We ran harmonic transition-state theory on RPBE//rev-vdW-DF2 on the Br-transfer step from adsorbed SiH3Br to the W(110) surface, SiH3Br* → SiH3* + Br* (remark: it probably has a faster way to split; the saddle is mainly another motion than the bond's breaking; further bonds break past the saddle) and found that its decadic logarithm of the forward rate coefficient in s⁻¹ at 200 °C is 11.0, its decadic logarithm of the forward rate coefficient in s⁻¹ at 300 °C is 11.4, its decadic logarithm of the forward rate coefficient in s⁻¹ at 400 °C is 11.7, its common logarithm of the rate constant of the back reaction in s⁻¹ per site, at 300 °C and unit coverages is 5.0 and its log10 of the reactive sticking coefficient at 300 °C is 0.0.
We ran r²SCAN + T-matrix and Boltzmann transport on a C substitutional on N in c-BN (defect charge -1, concentration 1e20 cm⁻³, carrier-phonon scattering not included) (remark: this method missed its lab check on dopants that give free carriers; the defect's scattering is probably a little low) and found that its mean phonon-defect scattering rate τ⁻¹ at 3 THz from the force-constant perturbation V_K alone is 0.00098 ns⁻¹, its mean phonon-defect scattering rate τ⁻¹ at 4 THz from the force-constant perturbation V_K alone is 0.0039 ns⁻¹, its mean phonon-defect scattering rate τ⁻¹ at 6 THz from the force-constant perturbation V_K alone is 0.027 ns⁻¹, its mean phonon-defect scattering rate τ⁻¹ at 8 THz from the force-constant perturbation V_K alone is 0.092 ns⁻¹, its mean phonon-defect scattering rate τ⁻¹ at 12 THz from the force-constant perturbation V_K alone is 0.47 ns⁻¹ and its mean phonon-defect scattering rate τ⁻¹ at 16 THz from the force-constant perturbation V_K alone is 2.5 ns⁻¹.
We ran ωB97M-V//r²SCAN+rVV10 on the reaction Hf(CH3)3* + F* + CH4(g) → Hf(CH3)4* + HF(g) at a top Hf atom (originally bonded to 6 F) on HfF4 (100) surface (1.52 nm² surface cell) (remark: not checked against measurements) and found that its energy of reaction for ligand uptake is 2.99 eV.
When polarite (BiPbPd2) (r2SCAN-relaxed structure, b < a < c) is calculated with LAK + Boltzmann transport with a constant mean free path (remark: the same calculation in r2SCAN missed its lab check; a component's sign depends on the scattering that is assumed), the low-field ordinary Hall constant at 295 K for a field applied along the a direction (positive if hole-like) is -4.32 ×10⁻¹⁰ m³/C, the low-field ordinary Hall constant at 295 K for a field applied along the b direction (positive if hole-like) is 0.605 ×10⁻¹⁰ m³/C, the ordinary weak-field Hall coefficient at 295 K with the field along the c axis (negative for electron-like carriers) is 1.01 ×10⁻¹⁰ m³/C and the ordinary Hall effect (OHE) coefficient averaged over orientations at 295 K (weak field, negative for electrons) is -0.899 ×10⁻¹⁰ m³/C.
When the gas-phase reaction WBr4 + SiH4 → WHBr3 + SiH3Br is calculated with r²SCAN-D4//PBE0-D3(BJ) (remark: not checked against measurements; oxidative addition wasn't searched), the ΔH^‡ at 298 K for one step, referenced to isolated reactants is 69.3 kJ/mol.
We ran r²SCAN+rVV10 on the reaction Hf(acnac)* + 3 F* → Hf vacancy + HfF3(acnac)(g) (acnac = 4-iminopent-2-en-2-olate) at a top Hf atom (originally bonded to 6 F) on HfF4 (100) surface (1.52 nm² surface cell) (remark: not checked against measurements) and found that its desorption energy (E_des) of the etch product is 4.57 eV.
When the reaction RuCl2(PMe3)* + PMe3(g) → RuCl2(PMe3)2* at the added Ru atom (originally bonded to 3 Ru) on Ru(0001) surface with an adatom (1.57 nm² surface cell) is calculated with RPBE//r²SCAN+rVV10 (remark: not checked against measurements; a state may be metastable; its electronic state is in doubt), the energy of reaction for ligand uptake is -0.52 eV.
We ran DD-RSH-CAM on a W substitutional on Al in alpha-AlF3 and found that its nearest-neighbour W–F distance, charge state 0 is 1.99 angstrom, its off-center distance of the W dopant, charge state 0 is 0.01 angstrom, its nearest-neighbour W–F distance, charge state -2 is 1.97 angstrom, its off-center distance of the W dopant, charge state -2 is 0.83 angstrom, its nearest-neighbour W–F distance, charge state -4 is 2.03 angstrom and its off-center distance of the W dopant, charge state -4 is 0.37 angstrom.